Computed values

crystal & symmetry & theory & remark & enthalpy of mixing ΔH$_{mix}$ from the I-42d end members AgGaSe$_2$ and AgInSe$_2$ [meV/atom] \\
\hline
tetragonal Ag$_2$GaInSe$_4$ & I-4, tetragonal & r²SCAN0 & doubtful: it includes the strain energy of another functional's geometry & 0.534 \\